First-principles data

r2SCAN+rVV10 run on SiH3(NiPr2) adsorbed on Ru(0001) precovered with 1 ML H in fcc hollows, associative (non-dissociative) adsorption at 0.99 nm⁻² finished: smallest interatomic distance between non-bonded adsorbate H and surface Ru atoms = 2.72 Å, largest change in Si-N bond length on adsorption = 0.011 Å